First-principles data

With r2SCAN, we obtain for CsSnAs (cesium tin arsenide) (P63mc, no. 186) a mean atomic volume of 36 Å^3/atom.
Calculations on W4Ir4Au7AgSe24 (P21/m, no. 11) (non-spin-polarized) with r²SCAN+rVV10 yield a density of 9.34 g/cc, a cohesive energy per atom of 4.24 eV per atom and an electronic DOS g(EF) of 0.055 per eV per atom.
Calculations on Hf2Ni5N (hafnium nickel nitride) (Pm, no. 6) with r2SCAN yield a formation enthalpy of -0.6 eV per atom.
Calculations on Na3TbHfO5 (C2/c) with r2SCAN yield a formation enthalpy of -2.9 eV per atom.
With r2SCAN, we obtain for ThMn4C4 (I4/m) a shear modulus μ of 104 GPa and a Young's modulus E of 259 GPa.
With r2SCAN, we obtain for WN2 (tungsten nitride) (Fd-3m, no. 227) a formation enthalpy of -0.3 eV per atom.
With r²SCAN+rVV10, we obtain for the (11-3) surface of RbCO2N4 (C2/c, no. 15) a VBM depth below vacuum of 5.2 eV.
Calculations on Li5BO4 (Pbca, no. 61) with r2SCAN yield a formation enthalpy of -2.2 eV per atom.